PBEsol run on In5AlP3Sb3 (Amm2) finished: formation enthalpy = 0.04 eV/atom
LDA run on NbIr2Co (P4/mmm) finished: mean density of states in a window of roughly ±0.2 eV centred on EF = 0.515 states/eV per atom, average Fermi velocity = 4.953 10⁵ m/s